Mo2SbS2 [P21/m] / r²SCAN / elastic constant (C46) 8.2 GPa
Tm2S3 [Pnma] / r²SCAN / shear modulus 48.5 GPa / Young's modulus 123 GPa / Poisson ratio 0.27 / density 7.00 g/cm³ / hydrostatic bulk modulus 88.1 GPa / universal anisotropy index 0.28; vs experiment: density = 6.83 g/cm³ (III, Sb2S3 type, single crystal, directly measured density)
PdCrO4 [C2/c] / r²SCAN / distance to the next valence band 0.00 eV
LaVF5 [C2/c] / r2SCAN+U / gap slope with pressure -5.4 meV/GPa / theoretical gap slope with log volume 0.43 eV / theoretical least direct gap slope with log volume 0.37 eV / log moment slope with log volume 0.02 / hydrostatic bulk modulus 80.3 GPa
Rb2KZnCl5 [I4/mcm] / r2SCAN+rVV10 / electrons per atom (filled shells, Cl 3p) 5.7 / band centre from the valence band top (filled shells, Cl 3p) -1.33 eV
Bi4V2O11 [Cm] / r²SCAN / hydrostatic bulk modulus 48.9 GPa
Ba2MgIn3 [Cm] / r²SCAN / elastic constant (C46) 5.5 GPa
LaCrB4 [Pbam] / r²SCAN / volume 11.0 Å³ per atom